Calculated properties

| crystal | symmetry | system | theory | remark | electron-phonon resistivity at 300 K [μΩ·cm] |
|---|---|---|---|---|---|
| trigonal ordered Ga1.5Al0.5NP | P3m1, No. 156 | - | GGA-PBEsol | doubtful | 54.9 |
| cubic PdV2 | Fd-3m, No. 227 | - | r²SCAN | doubtful | 73.8 |
| tetragonal AgSr2 | I4/mmm, No. 139 | lattice fixed to that of Ba2Ag | r²SCAN | - | 29.9 |
| tetragonal NiHf4Ge | I422, No. 97 | - | GGA-PBEsol | doubtful | 110.7 |